Computed values

Crystal & Symmetry & Case & Theory & Remark & Result \\
\hline
Ni2Se3 & #148 & under biaxial strain of -1.5% in the (0001) plane, other dimensions fixed & DFT-HSE06 & - & electronic DOS in a window of about ±0.2 eV centered on the Fermi energy 0.334 states/eV per atom \\
Co4Zn3Sn & I4/mmm & - & DFT (LDA) & - & minimum optical phonon frequency ω_min at the Γ point (imaginary modes negative) 125.5 1/cm \\
TlNbOBr4 & #5 & - & DFT (LDA) & - & conduction-band effective mass 0.74 mₑ \\
Rb2NiPbO4 & #10 & - & DFT-r2SCAN & - & mean Rb-site bond distance (CN = 6) 2.817 Å \\
MgFe2Pd9 & #139 & I4/mmm-ordered, unlike-pair fraction 67% & MACE-MPA-0 (machine-learned potential) & - & G_Hill 63.93 GPa; VRH Young's modulus 167.9 GPa; Γ-point frequency of the computational cell's topmost phonon branch 257.2 1/cm; ΔE relative to the P4/mmm configuration 5.100 meV per atom; Poisson's ratio (Voigt–Reuss–Hill average) 0.313; vL (polycrystal) 4.849 km/s \\
Hf2ZrTiO8 & C2/m & +0.5% biaxial strain in the (001) plane & G0W0+BSE & - & electron–hole binding energy of the lowest direct excitonic state 0.586 eV; BSE refractive index at 589 nm 2.174 \\
AuSi4P2 & #12 & - & SevenNet-0 (machine-learned potential) & - & enthalpy of formation -0.05 eV/atom \\
YCuS2 & P3m1 & - & SevenNet-l3i5 (machine-learned potential) & - & minimum optical phonon frequency ω_min at the Γ point (imaginary modes negative) 81.77 1/cm \\
BaVAs2O8 & #12 & under biaxial strain of +1% in the (001) plane & DFT-HSE06 & - & net magnetization 0.08 μB per atom \\
ZrMoSe2Te2 & #164 & with the lattice vectors of HfZrSe2Te2 & r²SCAN+rVV10 & - & mean NN distance 2.723 Å; mean Mo-site bond distance (CN = 6) 2.716 Å \\
Hf2Co & #140 & - & DFT-r2SCAN & - & enthalpy of formation -0.21 eV/atom \\
CuAu2AgIn2 & #160 & - & DFT-r2SCAN & - & ρ 10.46 g/cm3; mean NN distance 2.709 Å; lattice parameter a 4.419 Å; c-axis lattice parameter 22.40 Å; mean Cu-site bond distance (CN = 7) 2.876 Å \\
Mg2GeSiO6 & Cc & +1.2% uniaxial strain along [001] & rigid-ion Morse (force field) & doubtful: this method may have relaxed the cell to another structure than the given one & energy relative to the unstrained structure 0.757 meV per atom; σ (uniaxial, tension positive) 1.765 GPa \\
C10H4F3NO2S & P21/c & at 2 GPa & TASK & - & calculated electronic band gap 3.26 eV \\
NiIr2Cu21 & #10 & - & DFT-PBEsol & - & enthalpy of formation 0.05 eV/atom \\
Rh3Cu2 & R-3m & - & DFT-r2SCAN & - & ρ 11.14 g/cm3; mean NN distance 2.578 Å; lattice parameter a 2.663 Å; c-axis lattice parameter 31.72 Å; mean Rh-site bond distance (CN = 12) 2.659 Å \\
LiHg2AlSe4 & I-4 & - & DFT-PBEsol & - & conduction-band effective mass 0.13 mₑ \\
Rh3Pb2S2 & #166 & under biaxial strain of +0.8% in the (0001) plane & TPSS & - & electronic DOS in a window of about ±0.2 eV centered on the Fermi energy 0.572 states/eV per atom \\
Zr3NiGe2Si2 & #25 & with the lattice vectors of Ti3NiGe2Si2 & DFT-PBEsol & - & electronic DOS in a window of about ±0.2 eV centered on the Fermi energy 0.387 states/eV per atom \\
TiPdAu & #107 & uniaxially strained by -1% along [110] & SevenNet-l3i5 (machine-learned potential) & - & mean atomic volume 16.4 Å³/atom \\
PbFCl-type bismuth(III) oxybromide & - & - & rev-vdW-DF2 & - & hole effective mass (harmonic mean over directions) 1.065 mₑ; median energy of optical excitations 5.130 eV \\
Sc6GeC & #10 & - & DFT-PBEsol & - & enthalpy of formation -0.22 eV/atom \\
cubic perovskite BaVO3 & - & uniaxially strained by +3% along [111] & DFT-PBEsol & doubtful & maximum site-projected spin moment 0.279 μB \\
TaW2Mo5 & #131 & - & MS1 & - & electronic DOS in a window of about ±0.4 eV centered on the Fermi energy 0.459 states/eV per atom; ΔE relative to the I4/mmm configuration 0.901 meV per atom \\
CsSnI2Br & #47 & starting symmetry: Pmmm & DFT-r2SCAN & - & mean atomic volume 44.3 Å³/atom \\
Sr4AuAg3 & Pmm2 & on the lattice of Sr4AuZn3 & SCAN+rVV10 & - & electronic DOS in a window of about ±0.2 eV centered on the Fermi energy 0.580 states/eV per atom \\
AsS2 & #164 & - & r²SCAN+D3(BJ) & - & mean atomic volume 19.9 Å³/atom \\
ordered Cd0.25Hg0.75Te & #121 & - & DFT-HSE06 & - & calculated electronic band gap 0.30 eV \\
IrSb3Se3S5 & #8 & - & r²SCAN+rVV10 & - & ρ 5.649 g/cm3; mean NN distance 2.517 Å; lattice parameter a 12.57 Å; b-axis length 7.384 Å; c-axis lattice parameter 7.344 Å; conventional unit cell angle β 124.6 degrees \\
TaNb2MoS8 & #187 & uniaxially strained by +3% along [1-100] & rev-vdW-DF2 & - & electronic DOS in a window of about ±0.4 eV centered on the Fermi energy 0.536 states/eV per atom; energy relative to the unstrained structure 8.470 meV per atom; σ (uniaxial, tension positive) 4.776 GPa \\
NiSi & Pmmn & +1.12% shear strain between [001] and [010] & WC & - & electronic DOS in a window of about ±0.2 eV centered on the Fermi energy 0.280 states/eV per atom; average Fermi velocity 5.854 10⁵ m/s; energy relative to the unstrained structure 0.554 meV per atom; shear stress component 1.396 GPa \\
XeC2O4F2 & #12 & - & rVV10 & - & ρ 2.827 g/cm3; mean NN distance 1.468 Å; lattice parameter a 6.258 Å; b-axis length 10.04 Å; c-axis lattice parameter 4.815 Å; conventional unit cell angle β 91.79 degrees \\